{"formula": "solid Hf(C8H13O3)2(OiPr)2 (C8H13O3 has SMILES CC([O-])=CC(=O)OC(C)(C)C)", "case": "molecular solid, C2/c, 2 f.u. per primitive cell", "xc": "rev-vdW-DF2", "remark": "this method missed its lab check on differences between like compounds; probably too high, as the crystal has no thermal expansion or disorder; a very soft mode may overstate the entropy and pressure", "molar sublimation entropy Δ_subS_m(298 K, 1 bar) [J/(mol K)]": 281}
{"formula": "reaction (1/4) Ta4F20(cr) → TaF5(g)", "case": "molecular solid, C2/m, 1 f.u. per primitive cell", "xc": "rev-vdW-DF2", "remark": "this method missed its lab check on differences between like compounds; probably too high, as the crystal has no thermal expansion or disorder; a very soft mode may overstate the entropy and pressure", "molar sublimation entropy Δ_subS_m(298 K, 1 bar) [J/(mol K)]": 186}
{"formula": "sublimation 1/2 Rh2(C11H19N2)4(s) → RhC22H38N4(g) (C11H19N2 has SMILES CC(C)(C)c1cc(C(C)(C)C)[n-]n1)", "case": "molecular solid, C2/c, 2 f.u. per primitive cell", "xc": "rev-vdW-DF2", "remark": "this method missed its lab check on differences between like compounds; probably too high, as the crystal has no thermal expansion or disorder", "molar sublimation entropy Δ_subS_m(298 K, 1 bar) [J/(mol K)]": 325}
{"formula": "Fe2(CO)6(S2)(s)", "case": "molecular solid, P-1, 2 f.u. per primitive cell", "xc": "rev-vdW-DF2", "remark": "this method missed its lab check on differences between like compounds; probably too high, as the crystal has no thermal expansion or disorder", "molar sublimation entropy Δ_subS_m(298 K, 1 bar) [J/(mol K)]": 214}
{"formula": "reaction (1/2) Nb2Br10(cr) → NbBr5(g)", "case": "molecular solid, P-1, 1 f.u. per primitive cell", "xc": "rev-vdW-DF2", "remark": "this method missed its lab check on differences between like compounds; probably too high, as the crystal has no thermal expansion or disorder", "molar sublimation entropy Δ_subS_m(298 K, 1 bar) [J/(mol K)]": 193}
{"formula": "solid W(C4H6)3 (C4H6 has SMILES C=CC=C)", "case": "molecular crystal, P63/m, Z = 2 per primitive cell, hypothetical packing taken from the Mo analogue, ordered model of a disordered structure", "xc": "rev-vdW-DF2", "remark": "this method missed its lab check on differences between like compounds; probably too high, as the crystal has no thermal expansion or disorder", "molar sublimation entropy Δ_subS_m(298 K, 1 bar) [J/(mol K)]": 180}
{"formula": "sublimation reaction 2 ZnCl2(s) → Zn2Cl4(g)", "case": "framework structure, space group Pna21, 4 formula units per primitive cell", "xc": "rev-vdW-DF2", "remark": "this method missed its lab check on differences between like compounds; probably too high, as the crystal has no thermal expansion or disorder", "molar sublimation entropy Δ_subS_m(298 K, 1 bar) [J/(mol K)]": 216}
{"formula": "sublimation La2(C4H14NSi2)6(s) → La2(C4H14NSi2)6(g) (C4H14NSi2 has SMILES C[SiH](C)[N-][SiH](C)C)", "case": "molecular solid, P-1, 2 f.u. per primitive cell", "xc": "rev-vdW-DF2", "remark": "this method missed its lab check on differences between like compounds; probably too high, as the crystal has no thermal expansion or disorder", "molar sublimation entropy Δ_subS_m(298 K, 1 bar) [J/(mol K)]": 288}
{"formula": "solid Si6Cl12 (SMILES Cl[Si]1(Cl)[Si](Cl)(Cl)[Si](Cl)(Cl)[Si](Cl)(Cl)[Si](Cl)(Cl)[Si]1(Cl)Cl)", "case": "molecular crystal, space group C2/c, 2 formula units per primitive cell", "xc": "rev-vdW-DF2", "remark": "this method missed its lab check on differences between like compounds; probably too high, as the crystal has no thermal expansion or disorder", "molar sublimation entropy Δ_subS_m(298 K, 1 bar) [J/(mol K)]": 209}
{"formula": "solid In(Me)3", "case": "molecular solid, P42/n, 8 f.u. per primitive cell", "xc": "rev-vdW-DF2", "remark": "this method missed its lab check on differences between like compounds; probably too high, as the crystal has no thermal expansion or disorder; the crystal has an imaginary mode; a very soft mode may overstate the entropy and pressure", "molar sublimation entropy Δ_subS_m(298 K, 1 bar) [J/(mol K)]": 181}